## AuMg$_3$Y$_4$ in P4/mmm
r²SCAN results
Y–Au nearest-neighbor distance: 3.12 Å
Y–Mg nearest-neighbor distance: 3.26 Å

## AgRbC$_2$ in P4/mmm
r²SCAN results
C–C nearest-neighbor distance: 1.24 Å
Ag–C nearest-neighbor distance: 2.03 Å
Rb–C nearest-neighbor distance: 3.24 Å

## SrLaRh2Ga4 in Amm2
r²SCAN results
Rh–Ga nearest-neighbor distance: 2.55 Å
La–Rh nearest-neighbor distance: 2.84 Å
Sr–Rh nearest-neighbor distance: 2.92 Å

## La3PdAg in C2/m
r²SCAN results
Ag–Ag nearest-neighbor distance: 2.81 Å
Pd–Pd nearest-neighbor distance: 2.81 Å
La–Pd nearest-neighbor distance: 2.85 Å

## Ca6Pd3Au in P21/m
r²SCAN results
Pd–Pd nearest-neighbor distance: 2.82 Å
Ca–Pd nearest-neighbor distance: 2.84 Å
Pd–Au nearest-neighbor distance: 2.90 Å

## Al$_{12}$AuY$_4$ in Im$\bar{3}$m
r²SCAN results
Au–Al nearest-neighbor distance: 2.61 Å
Al–Al nearest-neighbor distance: 2.77 Å
Y–Al nearest-neighbor distance: 3.06 Å

## CoS$_6$F$_2$ in P$\bar{1}$
r2SCAN+rVV10 results
Co–F nearest-neighbor distance: 1.92 Å
S–S nearest-neighbor distance: 2.05 Å

## Ru$_7$Sc$_4$Ge$_6$ in Im$\bar{3}$m
r²SCAN results
Ru–Ge nearest-neighbor distance: 2.52 Å
Sc–Ru nearest-neighbor distance: 2.87 Å

## CsBiSe$_2$O$_8$ in R$\bar{3}$
r²SCAN results
Se–O nearest-neighbor distance: 1.62 Å
Bi–O nearest-neighbor distance: 2.35 Å
Cs–O nearest-neighbor distance: 3.21 Å

## SnRh$_7$ in Fm$\bar{3}$m
r²SCAN results
Rh–Rh nearest-neighbor distance: 2.73 Å
Rh–Sn nearest-neighbor distance: 2.73 Å

## TiUK$_2$Te$_4$ in P2/m
r2SCAN+rVV10 results
Ti–Te nearest-neighbor distance: 2.94 Å
U–Te nearest-neighbor distance: 3.07 Å
K–Te nearest-neighbor distance: 3.39 Å

## UOS in P2$_1$3
r²SCAN results
U–O nearest-neighbor distance: 2.23 Å
U–S nearest-neighbor distance: 2.82 Å

## Rh4InGa3 in I4/mmm
r²SCAN results
Rh–Ga nearest-neighbor distance: 2.59 Å
Rh–In nearest-neighbor distance: 2.71 Å

## Y2Ag2In3 in C2/m
r²SCAN results
Ag–In nearest-neighbor distance: 2.77 Å
Y–Ag nearest-neighbor distance: 3.16 Å

## CeNa$_2$Br$_6$ in R$\bar{3}$
r2SCAN+rVV10 results
Ce–Br nearest-neighbor distance: 2.79 Å
Na–Br nearest-neighbor distance: 2.94 Å

## TaNi6Al in P63/mmc
r²SCAN results
Ni–Ni nearest-neighbor distance: 2.43 Å
Ni–Al nearest-neighbor distance: 2.52 Å
Ta–Ni nearest-neighbor distance: 2.54 Å

## AgCuOS in P21/m
r²SCAN results
Cu–O nearest-neighbor distance: 1.90 Å
Cu–S nearest-neighbor distance: 2.36 Å
Ag–S nearest-neighbor distance: 2.60 Å

## AlPtFe$_2$ in P4/mmm
r²SCAN results
Fe–Fe nearest-neighbor distance: 2.57 Å
Pt–Al nearest-neighbor distance: 2.57 Å

## GdLaO$_2$ in R$\bar{3}$m
r²SCAN results
Gd–O nearest-neighbor distance: 2.36 Å
La–O nearest-neighbor distance: 2.69 Å

## Zn$_2$ZrSi in P4/mmm
r²SCAN results
Zn–Zn nearest-neighbor distance: 2.76 Å
Zr–Si nearest-neighbor distance: 2.76 Å

## Ga$_2$Se$_3$ in C2/m
r2SCAN+rVV10 results
Ga–Se nearest-neighbor distance: 2.34 Å

## Sc$_2$H$_2$BrCl$_3$ in P3m1
r2SCAN+rVV10 results
Sc–H nearest-neighbor distance: 2.02 Å
Sc–Cl nearest-neighbor distance: 2.62 Å
H–Br nearest-neighbor distance: 2.73 Å

## Ir$_2$V$_3$Ta$_3$ in Pmm2
r²SCAN results
V–V nearest-neighbor distance: 2.45 Å
Ta–V nearest-neighbor distance: 2.46 Å
Ta–Ta nearest-neighbor distance: 2.52 Å
Ta–Ir nearest-neighbor distance: 2.74 Å
V–Ir nearest-neighbor distance: 2.74 Å

## Ni$_4$Ti$_3$Mg in R$\bar{3}$m
r²SCAN results
Ti–Ni nearest-neighbor distance: 2.43 Å
Mg–Ni nearest-neighbor distance: 2.66 Å

## Ga$_3$CoMg$_2$ in P6$_3$/mmc
r²SCAN results
Co–Ga nearest-neighbor distance: 2.50 Å
Mg–Ga nearest-neighbor distance: 2.88 Å

## InAgMg$_2$Ba in I4mm
r²SCAN results
Ag–In nearest-neighbor distance: 2.87 Å
Mg–Ag nearest-neighbor distance: 2.88 Å
Ba–In nearest-neighbor distance: 3.66 Å

## Np$_2$PdLi$_3$S$_6$ in C2/m
r²SCAN results
Li–S nearest-neighbor distance: 2.56 Å
Pd–S nearest-neighbor distance: 2.60 Å
Np–S nearest-neighbor distance: 2.66 Å

## CaPd2Sn in R-3m
r²SCAN results
Pd–Sn nearest-neighbor distance: 2.71 Å
Ca–Pd nearest-neighbor distance: 2.89 Å

## Ba2Pt3RhO12 in R-3m
r²SCAN results
Rh–O nearest-neighbor distance: 1.93 Å
Pt–O nearest-neighbor distance: 1.96 Å
Ba–O nearest-neighbor distance: 2.87 Å

## Co$_3$NiO$_8$ in R$\bar{3}$m
r2SCAN+U+rVV10 results
Co–O nearest-neighbor distance: 1.86 Å
Ni–O nearest-neighbor distance: 1.86 Å

## Tl$_6$SeS$_2$ in C2/m
r2SCAN+rVV10 results
Tl–S nearest-neighbor distance: 2.89 Å
Tl–Se nearest-neighbor distance: 2.99 Å

## InPt$_6$Sc$_{12}$ in Im$\bar{3}$
r²SCAN results
Sc–Pt nearest-neighbor distance: 2.52 Å
Sc–In nearest-neighbor distance: 3.21 Å